Computed values

Within r2SCAN meta-GGA, BZBP (Ba3ZnB5O10(PO4)) [Pmn2_1, No. 31] is found to have a bulk-to-shear modulus ratio of 1.89, a speed of longitudinal sound waves of 5.65 km/s, a transverse wave speed c_T of 3.15 km/s, an average sound speed v_avg of 3.51 km/s, a Θ_D of 449 K and a κ_min of 1.2 W m-1 K-1.
Within r2SCAN meta-GGA, TiV2PtN [P4/mmm, No. 123] is found to have a magnitude of C_Q(V) of 7.74 MHz, a highest NQR transition frequency for V of 1.66 MHz, a nitrogen electric field gradient (V_zz) of 0.43 ×10²¹ V/m², a η_Q(N) of 0.66, a magnitude of C_Q(N) of 0.214 MHz and a highest NQR transition frequency for N of 0.196 MHz.
La2NiPd3Sn4 [P-4m2, No. 115] was studied in r2SCAN meta-GGA, where its magnitude of C_Q(Ni) equals 0.422 MHz and its highest NQR transition frequency for Ni equals 0.211 MHz.
Within r2SCAN+rVV10 shifted to the HSE06 gap, RhIrCl6 [C2, No. 5] is found to have a refractive index at 589 nm normal to the ab plane of 2.22, a n (E ∥ b, λ = 589 nm) of 2.49 and a n (E ∥ a, λ = 589 nm) of 2.49.
Within r2SCAN+rVV10, Ba4BiTe2Cl [I4/mmm] is found to have a shortest Ba–Bi distance of 3.46 Å, a shortest Ba–Cl distance of 3.48 Å and a shortest Ba–Te distance of 3.48 Å.
Cs3Li2UCl9 [P-3m1, No. 164] was studied in r2SCAN+U, where its E_form equals -2.21 eV/atom.
Ca2Mg2Zn [C2/c, No. 15] was studied in r2SCAN meta-GGA, where its per-atom electron population of the occupied Zn(3d) states equals 10 and its normalized first moment of the occupied Zn 3d projected density of states about E_F equals -7.18 eV.
PdPt14Sb [Cmmm, No. 65] was studied in r2SCAN meta-GGA, where its shortest Pt–Pt bond length equals 2.71 Å and its shortest Pd–Sb distance equals 2.73 Å.
Tl2Y2PaSe6 [C2/m, No. 12] was studied in r2SCAN+rVV10, where its calculated minimum direct band gap equals 0.78 eV and its calculated E_g^SOC equals 0.59 eV.
Within r2SCAN meta-GGA, Sr4SnN4 [P-1] is found to have a single-crystal elastic constant C44 of 31.2 GPa, a single-crystal elastic constant C55 of 35.5 GPa, a single-crystal elastic constant C66 of 44.7 GPa, a single-crystal elastic constant C14 of -4.8 GPa, a single-crystal elastic constant C15 of 7.0 GPa and a single-crystal elastic constant C16 of -5.8 GPa.
Within r2SCAN meta-GGA, Ag14AuZn [Amm2] is found to have an ω_p of 7.16 eV, a square root of the mean-square Fermi velocity of 11.5 ×10⁵ m/s, an interconnect figure of merit ρλ of 11.7 ×10⁻¹⁶ Ω m², a minimum plasma frequency of 6.48 eV, a largest principal plasma frequency of 7.56 eV and a ρ_0λ along the best axis of 10.5 ×10⁻¹⁶ Ω m².
Rb3La2BiSe6 [C2/m] was studied in r2SCAN+rVV10 shifted to the HSE06 gap, where its long-wavelength index of refraction equals 2.42, its ε_∞ equals 5.86, its index of refraction n for 589 nm light equals 2.62, its long-wavelength birefringence equals 0.164, its birefringence value (Δn) at λ = 589 nm equals 0.230 and its Abbe no. equals 9.0.